When KNaLi$_{2}$Ti$_{2}$Cr$_{2}$Se$_{8}$ (space group C2/m) is calculated with r2SCAN, the volume is 21.0 Å^3/atom.

We ran rVV10 on BiSb$_{2}$GaSe$_{6}$ (space group Cm) and found that its volume is 28.3 Å^3/atom.

We ran HSE06 on Ba$_{4}$SbBr$_{5}$ (space group C2/m) and found that its volume is 41.1 Å^3/atom.

When Mg5Ag4Zn (space group P4/mmm) is calculated with PET-OMat-S (machine-learned potential), the volume is 18.4 Å^3/atom.

We ran optB88-vdW on BaMnAlIn2 (space group P4/mmm) and found that its volume is 25.1 Å^3/atom.

We ran PBEsol on La3Pd6Zn2Al (space group P-3m1) and found that its volume is 19.9 Å^3/atom.

When Ca$_{5}$Pd$_{4}$Ag intermetallic (space group P4/mmm) is calculated with PET-OMAD-S (machine-learned potential), the volume is 21.5 Å^3/atom.

When Cd$_{3}$Zn$_{2}$Se$_{3}$Te$_{2}$ (space group Cm) is calculated with PET-OMat-S (machine-learned potential), the volume is 29.7 Å^3/atom.

When the gold silver germanide Au$_{6}$Ag$_{5}$Ge (space group Immm) is calculated with PBEsol, the volume is 16.9 Å^3/atom.

We ran r²SCAN+D3(BJ) on HfPtSe$_{3}$Te (space group Cm) and found that its volume is 25.0 Å^3/atom.

When U4Sb4Bi3As (space group I-42m) is calculated with PBEsol, the volume is 26.1 Å^3/atom.

We ran r²SCAN+D4 on BaBePH (space group P3m1) and found that its volume is 17.2 Å^3/atom.